formula	method	remark	result
La3S4/β-Ga2O3 (100)	r²SCAN with HSE06 band edges	this method failed its lab check	electron injection barrier 0.00 eV; hole injection barrier 4.18 eV
Cmc21 K2Se3(100) on P3121 Te(10-10)	r²SCAN+rVV10 with HSE06 band edges	-	valence-band offset (K2Se3 minus Te) -0.76 eV; conduction-band offset (K2Se3 minus Te) 0.31 eV
Pm-3m LaMg(100) on P6/mmm MgB2(10-11)	r²SCAN+rVV10	-	work of separation per unit area 2.17 J/m^2; d_min (film–substrate) 2.56 Å; work function difference (LaMg minus MgB2) -1.09 eV
a-HfO2 covered by Ga3Si	DFT (r2SCAN)	a learned potential made the glass	vacuum work function of the electrode cleaved from the insulator 4.298 eV; work of adhesion W_ad for rigid separation 1.167 J/m^2